DFT results

| Compound | Space group | Functional | Calculated band-gap energy (incl. SOC) [eV] | measured |
|---|---|---|---|---|
| Cu$_{5}$PtPd$_{4}$ | P4/mmm | r2SCAN | 0.00 | - |
| La3Ni2RhSn3 | P-62m | r2SCAN | 0.00 | - |
| USc$_{2}$Cs$_{3}$S$_{6}$ | C2/m | r²SCAN+rVV10 | 0.00 | - |
| SnInBa$_{4}$ | C2/c | r2SCAN | 0.00 | - |
| Bi$_{2}$Sn$_{2}$Ba$_{3}$ | C2/m | r²SCAN+rVV10 | 0.00 | - |
| HfCr$_{2}$KO$_{8}$ | C2/m | HSE06 | 0.24 | - |
| AgCl₂F₄Ir | C2/m | r2SCAN | 0.00 | - |
| HgSb2 | I41/amd | r²SCAN+rVV10 | 0.00 | - |
| Ta$_{2}$Te$_{3}$ | C2/m | HSE06 | 0.00 | - |
| Ir$_{3}$MgB$_{4}$ | Cmcm | r2SCAN | 0.00 | - |
| GaAu$_{8}$Sb$_{2}$ | C2/m | r2SCAN | 0.00 | - |
| Ta$_{12}$BaS$_{16}$ | Cm | HSE06 | 0.00 | - |
| Bi$_{2}$SnCd | I$\bar{4}$2d | HSE06 | 0.00 | - |
| Au$_{2}$Y$_{3}$Ge$_{4}$ | C2/m | r2SCAN | 0.00 | - |
| Bi$_{2}$SnPd$_{6}$ | I4mm | r2SCAN | 0.00 | - |
| SrAuAs | P-6m2 | HSE06 | 0.00 | - |
| Sr2Au5Zn2 | P4/mmm | r2SCAN | 0.00 | - |
| IrAgTlBr$_{6}$ | P312 | r²SCAN+rVV10 | 0.00 | - |
| Al$_{3}$Rh$_{2}$NiTiHf$_{2}$ | Amm2 | r2SCAN | 0.00 | - |
| Zn$_{2}$Hf | P6$_{3}$/mmc | r2SCAN | 0.00 | Zn2Hf (cubic Laves, MgCu2 type, Fd-3m): band gap = 0 eV (a metal, no gap) |
| La$_{2}$SbS$_{5}$ | Pbam | HSE06 | 0.00 | - |
| Sn$_{3}$W$_{2}$Sc$_{4}$C$_{3}$ | C2/c | r2SCAN | 0.00 | - |
| SnGa$_{4}$Ag$_{5}$ | C2/m | r2SCAN | 0.00 | - |
| Sr$_{2}$SbO$_{2}$Te$_{2}$ | C2/m | r²SCAN+rVV10 | 0.00 | - |